Ba$_{3}$GaN$_{3}$ (space group P6$_{3}$/m) by DFT-r2SCAN => average electron effective mass 0.28 m_e
monoclinic cesium tin chloride (space group P2$_{1}$/c) by r2SCAN+rVV10 => average electron effective mass 0.79 m_e
MnPoI$_{6}$ (space group P-31m) by r2SCAN+U+rVV10 => average electron effective mass 0.63 m_e
Cs$_{3}$Ta(O$_{2}$)$_{4}$ (cesium tetraperoxotantalate) (space group I-42m) by DFT-r2SCAN => average electron effective mass 1.30 m_e